## NaPmIn₂I₆ (R3, no. 146)
r2SCAN+rVV10 results
mean electron mass: 2.40 m_e

## Au₃In₂Bi (Cmcm, no. 63)
r²SCAN results
states at the Fermi level: 0.30 per eV per atom